First-principles data

1. NbVN2 (P-6): PBEsol (remark: doubtful) phonon-limited basal-plane resistivity at 300 K 29.27 μΩ·cm, phonon contribution to the c-axis resistivity at 300 K 39.57 μΩ·cm, electron-phonon coupling constant λ 0.095, electronic MFP λ$_e$ (T = 300 K) 19.39 nm
2. ordered Cd$_{0.5}$Zn$_{0.5}$S (No. 160), [0001] axis strained uniaxially by -2.4%: r2SCAN volume 22.2 Å3/atom
3. ordered WS$_{1.25}$Se$_{0.75}$ (No. 156), at p = 1 GPa: GFN1-xTB (tight binding) lowest optical phonon frequency at Γ (imaginary shown as negative) 17.68 cm-1
4. FeNi$_5$ (No. 189): HSE06 DOS near E$_F$ (about ±0.2 eV) 0.282 states/eV per atom, spin polarization around the Fermi energy -18.76 %, max. atomic spin moment m$_s$ 3.531 μB
5. CsPbO6I (P312), on the lattice of CsGeO6I: HSE06 (remark: without LO-TO splitting) highest optical phonon frequency at Γ 756 cm-1
6. Li2ZnSiTe4 (I-42m): PBEsol (remark: without LO-TO splitting) highest optical phonon frequency at Γ 381 cm-1
7. TiCoAgCu (No. 99), at p = 2 GPa: HSEsol DOS near E$_F$ (about ±0.2 eV) 0.688 states/eV per atom, average electron speed at the Fermi level 2.700 10⁵ m/s
8. Rb$_2$NaGaI$_4$ (No. 10), with the lattice vectors of K$_2$NaGaI$_4$: HSE06 computed energy gap 3.72 eV